Relaxed structures from a DFT study of these cases:
- B on Si's site with added H near the interface of HfO2 on Si(001)
- B on Si's site near the interface of HfO2 on Si(001)

They can include metastable forms and reference structures, such as a clean host or a free molecule. Learned potentials proposed many of the starting structures, and made any amorphous part.

A periodic cell (BH5Hf39O90Si103, charge -2), relaxed in HSE06:
238
Lattice="10.8885 0 0 0 10.8885 0 -0.3885 -0.5417 31.6355" pbc="T T T"
O 6.563 9.634 0.054
O 1.393 9.38 0.173
O 1.224 4.166 0.315
Si 7.674 8.418 0.426
Si 0.2 10.481 0.409
Si 2.421 3.075 0.584
Si 5.488 10.802 0.551
Si 5.874 4.97 0.749
Si 0.006 5.204 0.668
Si 2.453 8.261 0.73
Si 7.498 3.193 0.818
Si 1.251 1.322 1.714
Si 9.38 9.486 1.736
Si 6.722 6.811 1.916
Si 3.986 9.555 1.914
Si 6.625 1.379 1.991
Si 4.015 4.102 1.955
Si 9.347 4.059 1.982
Si 1.18 6.771 1.983
Si 2.582 0.037 3.216
Si 8.09 -0.014 3.192
Si 10.76 2.62 3.192
Si 10.673 8.162 3.244
Si 2.622 5.454 3.29
Si 8.077 5.5 3.334
Si 5.316 8.147 3.259
Si 5.25 2.689 3.363
Si 9.409 1.322 4.609
Si 1.23 4.032 4.568
Si 6.663 4.099 4.633
Si 3.944 6.821 4.648
Si 1.195 9.54 4.564
Si 6.703 9.523 4.574
Si 3.895 1.333 4.685
Si 9.411 6.824 4.699
Si 5.318 -0.036 5.963
Si 10.744 -0.022 5.981
Si 2.547 2.714 6.01
Si 8.037 2.704 5.955
Si 5.295 5.447 6
Si 10.785 5.408 5.966
Si 2.553 8.177 5.955
Si 8.015 8.181 5.999
Si 6.663 1.346 7.328
Si 9.4 4.063 7.319
Si 1.232 6.785 7.34
Si 6.653 6.819 7.35
Si 3.938 9.501 7.323
Si 1.186 1.349 7.355
Si 3.932 4.076 7.356
Si 9.378 9.523 7.36
Si 2.579 -0.016 8.661
Si 8.008 -0.01 8.717
Si 5.3 2.702 8.699
Si 10.727 2.713 8.722
Si 2.581 5.434 8.728
Si 8.028 5.432 8.655
Si 5.273 8.148 8.72
Si 10.736 8.137 8.691
Si 3.908 1.334 10.041
Si 6.678 4.091 10.03
Si 9.372 6.767 10.043
Si 1.23 9.509 10.02
Si 9.348 1.368 10.081
Si 1.225 4.054 10.09
Si 3.955 6.763 10.109
Si 6.617 9.529 10.08
Si -0.121 0.002 11.364
Si 5.264 0.035 11.444
Si 7.977 2.737 11.438
Si 10.731 5.417 11.419
Si 7.953 8.086 11.378
Si 2.575 8.163 11.404
Si 2.611 2.7 11.453
Si 5.297 5.348 11.459
Si 9.335 9.522 12.597
Si 1.239 6.771 12.741
Si 1.216 1.338 12.799
Si 6.443 1.575 12.813
Si 9.382 4.067 12.814
Si 6.635 6.719 12.821
Si 3.887 9.54 12.796
Si 4.082 3.886 12.889
Si 7.944 0.096 13.789
Si 2.655 5.355 14.041
Si 10.686 8.17 13.959
B 5.256 2.685 14.101
Si 5.217 8.101 14.096
Si 2.577 0.028 14.214
Si -0.11 2.723 14.176
Si 7.961 5.322 14.214
H 5.272 5.509 14.681
Si 6.684 9.59 15.127
Si 9.238 1.318 15.287
Si 4.127 1.463 15.39
Si 6.366 3.926 15.38
Si 9.475 6.736 15.381
Si 1.157 9.422 15.421
Si 1.333 4.096 15.522
Si 4.085 6.54 15.49
Si 8.121 8.326 16.383
Si 10.33 10.585 16.503
Si 2.095 7.595 16.552
Si 5.552 0.024 16.688
Si 7.605 2.322 16.655
Si 0.385 5.911 16.677
Si 2.966 2.937 16.854
Si 5.162 5.105 17.128
O 9.177 9.476 17.171
O 6.662 1.088 17.321
O 6.997 7.662 17.32
O 4.024 3.955 17.735
H 8.287 2.942 17.831
O 4.968 9.941 17.927
O 10.582 0.404 17.988
H 2.187 8.033 17.972
O 2.354 2.221 18.209
O 0.001 5.463 18.197
O 5.804 5.699 18.541
Hf 5.976 7.991 18.986
Hf 9.212 10.219 19.242
Hf 0.977 1.369 19.384
O 7.699 8.979 19.406
O 1.661 10.278 19.519
O 3.909 7.882 19.554
Hf 3.67 9.991 19.64
O 10.579 2.835 19.746
O 8.587 6.161 19.849
O 8.074 0.876 19.86
O 4.29 1.064 19.948
Hf 10.118 4.858 19.89
O 5.943 2.996 20.042
Hf 3.909 3.176 20.088
O 10.096 8.747 20.266
O 2.455 4.56 20.448
Hf 6.813 4.964 20.391
O 8.489 3.772 20.566
O 5.461 9.738 20.596
O 10.473 0.371 20.741
Hf 6.228 0.919 20.729
O 6.51 7.132 20.718
O 2.06 1.975 21.011
O 4.79 5.062 21.007
Hf 3.318 6.606 21.089
Hf 8.379 7.839 21.139
Hf 9.202 2.021 21.295
Hf 0.835 9.567 21.423
O 0.313 5.255 21.509
O 1.488 7.632 21.553
O 2.919 10.08 21.599
O 7.582 9.879 21.892
O 7.325 1.936 22.139
O 3.992 2.903 22.186
Hf 1.647 3.783 22.224
O 4.392 7.659 22.291
O 9.107 6.335 22.417
O -0.246 2.795 22.524
O 6.869 4.953 22.457
O 5.247 0.502 22.612
Hf 3.207 0.894 22.651
Hf 5.674 9.097 22.698
O 10.129 8.705 22.805
O 3.012 5.422 22.901
Hf 0.129 6.74 22.964
Hf 4.995 4.51 23.163
O 7.377 7.948 23.242
O 1.009 -0.312 23.26
O 9.182 0.748 23.417
O 2.01 2.22 23.626
Hf 8.588 9.73 23.689
Hf 0.184 1.454 24.044
Hf 6.784 1.485 24.037
O 0.835 5.023 24.032
Hf 7.79 5.996 23.991
O 5.991 3.234 24.323
O 1.608 7.695 24.321
O 3.294 -0.259 24.424
O 6.617 10.355 24.419
O 5.685 5.969 24.498
O 4.948 8.558 24.722
O 9.903 6.631 24.824
Hf 2.591 5.951 24.904
O 3.637 4.2 25.07
O 8.511 4.401 25.195
Hf 1.635 9.575 25.168
O 0.206 2.83 25.508
O 5.104 1.353 25.576
Hf 10.474 4.776 25.734
O 8.803 9.583 25.686
O 0.729 0.395 25.766
O 7.947 1.496 25.76
O 7.612 7.004 25.848
Hf 4.799 10.271 25.806
Hf 5.636 7.236 26.081
Hf 4.326 2.969 26.413
O 1.379 5.595 26.506
O 3.618 6.783 26.477
Hf 9.387 7.751 26.537
O 0.309 8.715 26.673
O 3.057 9.445 26.687
Hf 7.758 3.273 26.831
O 5.894 4.156 26.888
O 6.184 9.177 27.026
Hf 7.984 -0.137 27.282
Hf 0.447 1.804 27.325
O 2.461 2.667 27.347
O 9.743 3.362 27.333
O 9.884 5.971 27.495
O 9.806 0.459 27.843
O 4.465 0.311 27.921
O 7.113 1.703 28.032
Hf 2.256 6.577 28.069
O 6.028 6.731 28.135
O 8.885 8.869 28.197
O 1.411 0.178 28.517
Hf 3.073 9.871 28.632
O 7.793 4.333 28.715
O 3.622 5.25 28.698
Hf -0.106 9.69 28.668
O 4.693 2.929 28.758
Hf 5.803 4.863 28.878
O 1.625 8.39 28.907
Hf 10.036 4.591 29.009
O 6.94 -0.455 29.136
O 0.48 2.93 29.079
Hf 2.451 3.572 29.175
O 1.152 5.306 29.168
Hf 6.368 8.484 29.177
Hf 5.616 1.141 29.265
O 4.417 8.605 29.364
O 7.48 7.404 30.524
O 10.241 10.199 30.519
O 4.668 0.184 30.829
O 2.74 2.411 30.762
O 5.402 4.812 30.811
O 9.787 5.075 30.918
H 7.327 2.274 30.989
H 2.71 7.033 31.212

A periodic cell (BH5Hf39O90Si103), relaxed in HSE06:
238
Lattice="10.8885 0 0 0 10.8885 0 -0.3885 -0.5417 31.6355" pbc="T T T"
O 1.355 9.355 0.187
O 1.199 4.14 0.318
Si 7.651 8.397 0.405
Si 0.18 10.477 0.41
Si 5.399 10.738 0.465
Si 2.415 3.071 0.566
Si 5.849 4.967 0.742
Si 10.879 5.187 0.667
Si 2.414 8.228 0.719
Si 7.466 3.181 0.783
Si 1.246 1.312 1.698
Si 9.348 9.478 1.714
Si 6.562 1.343 1.895
Si 3.994 4.098 1.947
Si 6.707 6.798 1.908
Si 3.951 9.515 1.898
Si 9.32 4.034 1.956
Si 1.154 6.747 1.984
Si 8.039 -0.022 3.139
Si 2.564 0.017 3.196
Si 10.741 2.602 3.165
Si 5.295 8.126 3.244
Si 10.643 8.149 3.221
Si 5.232 2.659 3.316
Si 2.602 5.439 3.285
Si 8.06 5.477 3.314
Si 1.208 4.013 4.546
Si 1.173 9.519 4.537
Si 6.682 9.511 4.543
Si 9.374 1.302 4.564
Si 6.644 4.066 4.597
Si 3.925 6.803 4.637
Si 3.886 1.311 4.652
Si 9.395 6.803 4.675
Si 5.303 -0.054 5.936
Si 10.714 -0.041 5.941
Si 8.023 2.686 5.925
Si 10.772 5.393 5.943
Si 2.531 8.162 5.937
Si 2.538 2.693 5.972
Si 5.279 5.414 5.969
Si 7.998 8.166 5.962
Si 1.177 1.324 7.303
Si 6.65 1.327 7.296
Si 9.39 4.042 7.289
Si 3.91 4.053 7.33
Si 1.215 6.767 7.321
Si 6.646 6.79 7.304
Si 3.926 9.485 7.295
Si 9.363 9.499 7.328
Si 2.56 -0.034 8.627
Si 8.025 5.421 8.62
Si 7.996 -0.029 8.68
Si 5.285 2.679 8.665
Si 10.744 2.698 8.672
Si 2.564 5.414 8.706
Si 5.259 8.107 8.67
Si 10.719 8.121 8.67
Si 3.876 1.331 10.01
Si 9.38 1.337 10.014
Si 6.65 4.093 9.977
Si 9.362 6.747 10.028
Si 1.22 9.492 9.993
Si 6.614 9.478 10.022
Si 1.211 4.037 10.074
Si 3.943 6.745 10.078
Si -0.119 -0.018 11.344
Si 8.056 2.79 11.314
Si 5.178 -0.077 11.356
Si 2.59 2.684 11.448
Si 5.293 5.345 11.432
Si 10.726 5.404 11.415
Si 2.561 8.139 11.376
Si 7.947 8.072 11.364
Si 6.712 1.288 12.456
Si 9.396 9.441 12.575
Si 1.274 6.73 12.736
Si 1.202 1.32 12.79
Si 9.361 4.072 12.816
Si 6.619 6.718 12.804
Si 3.861 9.477 12.813
Si 4.058 3.904 12.865
H 6.076 2.09 13.729
Si 8.033 -0.014 13.802
Si 10.716 8.11 13.968
Si 2.685 5.362 14.092
Si 5.208 8.069 14.138
Si 2.57 0.02 14.208
Si -0.123 2.725 14.158
Si 7.931 5.336 14.22
B 5.116 2.832 14.272
Si 6.641 9.612 15.137
Si 9.221 1.34 15.28
Si 4.043 1.476 15.448
Si 9.419 6.761 15.405
Si 1.119 9.447 15.419
Si 6.404 3.943 15.494
Si 1.288 4.111 15.512
Si 3.897 6.721 15.637
Si 8.081 8.368 16.414
Si 10.301 -0.275 16.54
Si 1.954 7.628 16.639
Si 5.51 0.054 16.702
Si 7.613 2.324 16.708
Si 0.301 5.883 16.701
Si 2.894 2.982 16.869
Si 5.11 5.193 17.096
O 9.159 9.496 17.177
O 6.647 1.104 17.304
O 6.943 7.697 17.315
O 3.973 4.046 17.604
H 8.321 2.929 17.864
O 4.924 9.971 17.905
O 10.564 0.43 18.003
H 2.156 8.032 18.047
O 2.326 2.275 18.226
O -0.035 5.425 18.211
O 5.745 5.748 18.502
Hf 5.961 8.014 19.034
Hf 9.211 10.239 19.292
Hf 0.981 1.402 19.437
O 7.71 8.982 19.403
O 1.655 10.304 19.523
O 3.897 7.909 19.557
Hf 3.664 10.024 19.674
O 10.561 2.844 19.771
O 8.072 0.9 19.88
O 4.31 1.083 19.948
O 8.573 6.155 19.851
O 5.958 3.019 20.039
Hf 10.105 4.862 19.954
Hf 3.928 3.189 20.2
O 10.097 8.758 20.295
Hf 6.82 4.962 20.434
O 2.469 4.577 20.481
O 8.494 3.781 20.637
O 5.48 9.742 20.581
O 6.509 7.127 20.724
O 10.475 0.386 20.762
Hf 6.231 0.913 20.766
O 2.074 1.995 21.041
O 4.803 5.072 21.038
Hf 3.324 6.631 21.124
Hf 8.375 7.853 21.162
Hf 9.2 2.017 21.363
O 0.33 5.283 21.537
Hf 0.843 9.587 21.459
O 1.505 7.654 21.568
O 2.929 10.089 21.609
O 7.6 9.895 21.885
O 7.307 1.94 22.18
O 4.024 2.901 22.232
Hf 1.65 3.819 22.274
O 4.409 7.687 22.306
O 9.127 6.362 22.418
O -0.234 2.827 22.547
O 6.886 4.955 22.485
O 5.232 0.478 22.629
Hf 3.186 0.878 22.718
Hf 5.689 9.123 22.742
O 10.169 8.744 22.837
O 3.029 5.456 22.923
Hf 0.148 6.775 22.992
Hf 5.005 4.543 23.212
O 7.403 7.969 23.238
O 1.065 -0.245 23.255
O 9.22 0.768 23.392
O 2.025 2.261 23.66
Hf 8.606 9.761 23.707
Hf 7.826 6.016 24.014
Hf 0.201 1.485 24.076
Hf 6.769 1.501 24.09
O 0.859 5.053 24.053
O 1.625 7.737 24.339
O 5.962 3.253 24.391
O 6.659 10.368 24.421
O 3.305 -0.249 24.472
O 5.726 5.998 24.512
O 4.972 8.589 24.747
O 9.927 6.656 24.836
Hf 2.607 6.002 24.938
O 3.658 4.255 25.079
O 8.54 4.424 25.216
Hf 1.657 9.592 25.242
O 0.241 2.862 25.534
O 5.121 1.344 25.593
O 8.849 9.614 25.697
O 0.733 0.413 25.782
O 7.977 1.52 25.762
Hf 10.508 4.806 25.763
O 7.648 7.046 25.842
Hf 4.792 10.278 25.875
Hf 5.674 7.259 26.1
Hf 4.377 3.008 26.393
O 1.407 5.659 26.537
O 3.653 6.83 26.487
Hf 9.412 7.776 26.561
O 0.341 8.728 26.716
O 3.061 9.493 26.762
Hf 7.801 3.291 26.858
O 5.938 4.178 26.905
O 6.222 9.193 27.044
Hf 8.019 -0.129 27.308
O 2.513 2.697 27.343
Hf 0.488 1.83 27.352
O 9.782 3.391 27.356
O 9.9 5.996 27.509
O 4.507 0.315 27.939
O 9.833 0.494 27.859
O 7.122 1.702 28.031
Hf 2.324 6.645 28.108
O 6.104 6.732 28.124
O 8.908 8.903 28.208
O 1.441 0.215 28.543
O 7.827 4.33 28.739
O 3.675 5.279 28.687
Hf -0.065 9.723 28.684
O 4.736 2.943 28.773
Hf 3.125 9.92 28.762
Hf 5.85 4.88 28.891
Hf 10.093 4.624 29.022
O 1.653 8.448 28.969
O 0.535 2.972 29.085
O 6.951 -0.447 29.173
Hf 2.508 3.609 29.166
O 1.204 5.353 29.182
Hf 6.377 8.483 29.179
Hf 5.646 1.157 29.274
O 4.406 8.491 29.284
O 7.489 7.379 30.514
O 10.24 10.226 30.526
O 4.503 0.026 30.699
O 2.768 2.437 30.762
O 5.385 4.834 30.816
H 7.295 2.289 30.945
O 9.792 5.097 30.924
H 2.675 7.006 31.201
O 6.12 9.045 31.63
